DFT results

We ran DFT-r2SCAN on Ta5NbMo6 in Immm ((100) in-plane biaxial strain of -3%) and found that its atomic volume is 16.2 Å³/atom.
When Re2Co2Pd2GaAl in P-4m2 is calculated with DFT-PBEsol (remark: without LO-TO splitting), the maximum zone-center phonon frequency (no LO-TO splitting) is 329 1/cm.
We ran HSEsol on Hf3B4 in Immm (at 5 GPa) and found that its calculated electronic band gap is 0.00 eV.
We ran RPA@r2SCAN on MgPd2Ag in Fm-3m and found that its formation enthalpy is -0.46 eV per atom.